SrB4O7 (Pmn21), temp. 600 K | DFT-r2SCAN | lattice thermal conductivity: 6.8 W m-1 K-1 | isotopically pure κ_ph: 7.0 W m-1 K-1 | phonon thermal conductivity for a grain size of 100 nm: 5.3 W m-1 K-1 | lattice thermal diffusivity: 1.7 mm²/s | isochoric volumetric heat capacity: 3.95 MJ/(m³ K) | mode-heat-capacity-weighted average anharmonic linewidth as a percentage of frequency: 1.8
Li2SeO4 (R-3), at 600 K | DFT-r2SCAN | lattice thermal conductivity along the a axis: 1.9 W m-1 K-1 | lattice thermal conductivity along [010]: 1.9 W m-1 K-1 | κ_ph ∥ c: 2.8 W m-1 K-1